2×1-reconstructed Ge(001), otherwise H-terminated, reaction SiH3CH3(g) → SiH3* + CH3* (dissociative adsorption; SiH3 goes to the Sn atom and CH3 to the Ge atom) at neighbouring atoms of two dimers in one row (bare Ge and bare Sn), A = 2.56 nm² per surface cell by transition-state theory on HSE06-D3(BJ)//r2SCAN+rVV10 with a ωB97M-V cluster correction (remark: r2SCAN+rVV10 missed its lab check on barriers) → log10 of the number of barrier crossings per second per free site from the gas at 1 Torr, 300 °C -6.4, log10 of the number of barrier crossings per second per free site from the gas at 1 Torr, 400 °C -5.2, log10 of the number of barrier crossings per second per free site from the gas at 1 Torr, 500 °C -4.4, log k (base 10, s⁻¹) referenced to the adsorbed state, T = 300 °C -0.4, log k (base 10, s⁻¹) referenced to the adsorbed state, T = 400 °C 1.4, log k (base 10, s⁻¹) referenced to the adsorbed state, T = 500 °C 2.7